GdCrO4, (110) film, about 10 Å thick
functional: r2SCAN
density of states within about 0.2 eV of the Fermi level: 0.434 states/eV per atom
spin polarisation near the Fermi level: 100 %
largest spin moment on one atom: 6.765 μB

SrMg$_2$PtGe (I4mm), (100) face, 4.4 Å thin film
functional: PBEsol
remark: doubtful
density of states within about 0.2 eV of the Fermi level: 0.507 states/eV per atom

Au3In2Bi2 (C2/m), (001) surface, 17.2 Å film
functional: SG4
density of states within about 0.2 eV of the Fermi level: 0.383 states/eV per atom

V$_3$Cr$_5$ (P4/mmm), (110) face, 6.1 Å thin film
functional: LDA
density of states within about 0.2 eV of the Fermi level: 1.320 states/eV per atom